Simulation summary

Cd<sub>4</sub>HgZnTe<sub>6</sub> (P3m1, trigonal) by PET-OMAD-S (machine-learned potential) -> elastic constant C<sub>44</sub> 12.10 GPa, ν<sub>VRH</sub> 0.347, speed of sound (longitudinal, polycrystalline) 3.113 km s⁻¹, transverse sound velocity v<sub>t</sub> of the polycrystalline aggregate 1.508 km s⁻¹, Debye temperature Θ<sub>D</sub> from the average sound velocity 156.9 K
HfTeSe4 (C2/m) by MS2 -> calculated band gap 0.68 eV
ZrTe<sub>2</sub> (zirconium ditelluride) (I-42d, tetragonal) by HSE -> calculated minimum direct band gap 1.669 eV
ordered BaSn<sub>0.75</sub>Ge<sub>2.25</sub> (Cm, monoclinic), +1.6% [001] uniaxial strain, lateral dimensions fixed by PET-OMat-S (machine-learned potential) -> E<sub>strained</sub> − E<sub>unstrained</sub> 1.383 meV per atom, uniaxial stress σ (positive in tension) 1.010 GPa
MoSbF<sub>6</sub> (R-3, rhombohedral), keeping the MoBiF<sub>6</sub> lattice by r²SCAN -> mean nearest-neighbour distance 2.082 angstrom, mean bond length between the Sb site and its 6 nearest neighbours 2.199 angstrom
BiSbTe (Pnma, orthorhombic), keeping the BiAsTe lattice by r²SCAN -> incompressibility 36 GPa
Ti3NiTe6 (R-3) by PET-OMat-S (machine-learned potential) -> heat of formation -0.61 eV atom⁻¹
AsTe<sub>2</sub> (C2/m, monoclinic) by HSE06+D3 -> calculated band gap 0.45 eV
TiGeO<sub>4</sub> (Cmmm, orthorhombic) by PBEsol0 -> calculated minimum direct band gap 3.415 eV
C<sub>2</sub>HgN<sub>2</sub> (I-42d, tetragonal), at a pressure of 6 GPa by rev-vdW-DF2 -> calculated band gap 3.98 eV
NpCl<sub>3</sub> (neptunium trichloride) (P6<sub>3</sub>/m, hexagonal) by PBEsol+SOC -> maximum site-projected spin moment 3.615 μ_B, largest orbital moment magnitude on any atom 4.606 μ_B
Mg<sub>4</sub>Pd<sub>3</sub>Cu (Pmmm, orthorhombic) by r²SCAN -> volumetric mass density 6.380 g/cm³, mean nearest-neighbour distance 2.727 angstrom
B<sub>2</sub>S<sub>2</sub>O<sub>9</sub> (C2, monoclinic) by PET-OMat-S+D3(BJ) (machine-learned potential) -> V/N 10.9 Å3/atom
MoAlO<sub>2</sub> (R-3m, rhombohedral) by HSE (remark: doubtful: it includes the strain energy of another functional's geometry) -> heat of formation -1.54 eV atom⁻¹
Rb2SCl4Br2 (I4/mmm) by HSE -> V/N 30.1 Å3/atom
BaMg2Si2O7 (C2/c), -1% uniaxial strain along [100] by GW (G0W0@r2SCAN) -> calculated band gap 7.34 eV
Rb<sub>2</sub>MnI<sub>4</sub> (I4/mmm, tetragonal) by GGA-PBEsol (remark: not the ground state) -> incompressibility 15 GPa
Pb<sub>2</sub>GeCl<sub>6</sub> (C2/m, monoclinic), keeping the Pb<sub>2</sub>GeBr<sub>6</sub> lattice by r2SCAN+rVV10 -> hole effective mass m<sub>h</sub>* harmonically averaged over directions 1.736 m_0
Nb<sub>5</sub>Ru (Cmmm, orthorhombic), applied [001]–[100] shear of +1.5% by GGA-PBEsol -> near-Fermi-level density of states (DOS, window half-width ≈ 0.2 eV) 0.747 states/eV per atom, E<sub>strained</sub> − E<sub>unstrained</sub> 0.640 meV per atom, shear component of the stress tensor 0.802 GPa
AgGaSO (P1, triclinic), ordered P1 structure with 55% unlike-atom pairs by SevenNet-0 (machine-learned potential) (remark: doubtful: a label or description may not fit the structure that was computed) -> energy relative to the ordered I212121 structure -1.069 meV per atom
MgLi<sub>2</sub>SiTe<sub>4</sub> (I-42m, tetragonal) by GGA-PBEsol -> V/N 29.7 Å3/atom
SrBa3Au4 (P3m1), on the lattice of SrCa3Au4 by r²SCAN -> near-Fermi-level density of states (DOS, window half-width ≈ 0.2 eV) 0.616 states/eV per atom, modulus of rigidity (Hill average) 9.64 GPa, polycrystalline Young's modulus (Hill) 25.83 GPa, elastic constant C<sub>11</sub> 89.24 GPa, elastic constant C<sub>12</sub> 68.44 GPa, elastic constant C<sub>13</sub> 21.88 GPa
PdPt3In4 (Im-3m), +1.5% uniaxial strain along [110], other dimensions held by SCAN+rVV10 -> near-Fermi-level density of states (DOS, window half-width ≈ 0.2 eV) 0.326 states/eV per atom
C10H8 (P21/c) by r2SCAN+D3(BJ) (remark: without LO-TO splitting) -> highest Γ-point phonon frequency 3190 cm^-1